Ga₂TeS₂ (space group No. 109)
functional: r2SCAN+rVV10
donor level depth E_C − E_D (hydrogenic model): 84.4 meV
donor Bohr radius: 10.1 Å
total (electronic + ionic) dielectric constant ε_0 for screening of a point charge: 8.5

Pt3Ge2 (space group Cmcm), (130) surface
functional: r2SCAN meta-GGA
work function: 5.0 eV

iron diboride (FeB₂) (space group No. 62), (100) slab
functional: RPBE
remark: on (100), next to B and Fe
activation barrier E_a for dissociating gaseous N₂ on the surface, calculated with the RPBE functional: 1.17 eV
RPBE energy of N₂ fragments coadsorbed on neighboring sites: 0.88 eV
RPBE transition-state energy for N₂ dissociation: 1.172 eV

cesium sodium fluoride (CsNa₂F₃) (space group No. 71)
functional: r2SCAN+rVV10
V/N: 17 Å^3/atom